Calculations on a Ga atom (with a share of the trapped electrons; neighbours O at 1.85, 1.93 and 2.03 Å; nearest metal Ga at 2.54 Å; 1.59 Å from the defect) at an O vacancy with one H 2.2 Å away (charge -1; as H on metal; the missing O was bonded to 2 Ga and 1 Zn; the metals nearest to the vacant site are Ga at 1.6 Å, Ga at 1.6 Å, Zn at 2.1 Å, Ga at 3.2 Å and Zn at 3.4 Å) in amorphous InGaZnO4 cooled from the melt at 3 K/ps with DFT-r2SCAN (remark: a learned potential made the glass; metals trap two of the electrons, and in HSE06 such forms are almost never as stable as charge +1) yield a gain of s electrons in the atom's sphere (relative to the same atom without the defect) of 0.09.
Calculations on a Ga atom (with a share of the trapped electrons; neighbours O at 1.85, 1.90 and 1.94 Å; nearest metal Ga at 2.67 Å; 1.68 Å from the defect) at an O vacancy (charge 0; the missing O was bonded to 2 Ga and 1 Zn; nearest metals Ga at 1.5 Å, Ga at 1.7 Å, Zn at 2.1 Å, Ga at 3.2 Å and In at 3.5 Å) in amorphous In-Ga-Zn oxide (In:Ga:Zn = 10:1:1) with DFT-r2SCAN (remark: a learned potential made the glass; it may ionize in a larger cell) yield a gain of s electrons in the atom's sphere (relative to the same atom without the defect) of 0.10.
Calculations on an In atom (with a share of the trapped electrons; neighbours O at 2.06, 2.14 and 2.16 Å; nearest metal Ga at 2.66 Å; 1.77 Å from the defect) at an O vacancy with one H 2.3 Å away (charge -1; as H on metal; the missing O was bonded to 1 In, 1 Ga and 1 Zn; the metals nearest to the vacant site are Ga at 1.6 Å, In at 1.8 Å, Zn at 2.6 Å, Zn at 2.9 Å and Ga at 3.4 Å) in amorphous In-Ga-Zn oxide (In:Ga:Zn = 2:1:1) with DFT-r2SCAN (remark: a learned potential made the glass; metals trap two of the electrons, and in HSE06 such forms are almost never as stable as charge +1) yield a gain of s electrons in the atom's sphere (relative to the same atom without the defect) of 0.08.
Calculations on an In atom (with a share of the trapped electrons; neighbours O at 2.10, 2.12, 2.17 and 2.63 Å; nearest metal In at 2.95 Å; 3.96 Å from the defect) at interstitial H (charge -1; as a hydroxyl; nearest metals In at 2.5 Å, In at 2.7 Å, In at 2.8 Å, In at 3.2 Å and In at 3.3 Å) in amorphous In-Ga-Zn-O (In:Ga:Zn = 4:1:1) with DFT-r2SCAN (remark: a learned potential made the glass; metals trap two of the electrons, and in HSE06 such forms are almost never as stable as charge +1; includes a lasting rearrangement of the glass) yield a gain of s electrons in the atom's sphere (relative to the same atom without the defect) of 0.12.
With DFT-r2SCAN, we obtain for an In atom (with a share of the trapped electrons; neighbours O at 2.16, 2.20, 2.22 and 2.22 Å; nearest metal In at 2.87 Å; 2.96 Å from the defect) at an O vacancy holding one H (charge -1; as H on metal; the missing O was bonded to 1 In and 2 Ga; nearest metals Ga at 1.8 Å, In at 2.1 Å, Ga at 2.4 Å, In at 3.0 Å and Ga at 3.6 Å) in amorphous In-Ga oxide (In:Ga = 1:2) (remark: a learned potential made the glass; it may ionize in a larger cell; metals trap two of the electrons, and in HSE06 such forms are almost never as stable as charge +1) a gain of s electrons in the atom's sphere (relative to the same atom without the defect) of 0.08.
With DFT-r2SCAN, we obtain for a Zn atom (with a share of the trapped electrons; neighbours O at 1.90, 2.05 and 2.19 Å; nearest metal Zn at 2.41 Å; 4.21 Å from the defect) at interstitial H (charge -1; as a hydroxyl; nearest metals Zn at 2.6 Å, Zn at 2.6 Å, Zn at 2.6 Å, Ga at 2.6 Å and Zn at 2.8 Å) in amorphous In-Ga-Zn-O (In:Ga:Zn = 1:3:6) (remark: a learned potential made the glass; it may ionize in a larger cell; metals trap two of the electrons, and in HSE06 such forms are almost never as stable as charge +1; includes a lasting rearrangement of the glass) a gain of s electrons in the atom's sphere (relative to the same atom without the defect) of 0.07.
With DFT-r2SCAN, we obtain for a Zn atom (with a share of the trapped electrons; neighbours O at 1.92, 2.04 and 2.14 Å; nearest metal Ga at 2.35 Å; 2.36 Å from the defect) at an O vacancy holding one H (charge -1; as H on metal; the missing O was bonded to 2 Ga and 1 Zn; nearest metals Ga at 1.8 Å, Ga at 1.8 Å, Zn at 2.4 Å, Zn at 3.0 Å and Zn at 3.3 Å) in amorphous Ga-Zn oxide (Ga:Zn = 1:1) (remark: a learned potential made the glass; metals trap two of the electrons) a gain of s electrons in the atom's sphere (relative to the same atom without the defect) of 0.09.
Calculations on a Zn atom (with a share of the trapped electrons; neighbours O at 1.94, 2.12 and 2.13 Å; nearest metal Ga at 2.39 Å; 4.01 Å from the defect) at interstitial H (charge -1; as a hydroxyl; nearest metals Ga at 2.5 Å, Zn at 2.5 Å, Ga at 2.5 Å, Ga at 2.7 Å and Ga at 2.8 Å) in amorphous GaZnO_x (Ga/Zn = 2/1) with DFT-r2SCAN (remark: a learned potential made the glass; metals trap two of the electrons) yield a gain of s electrons in the atom's sphere (relative to the same atom without the defect) of 0.11.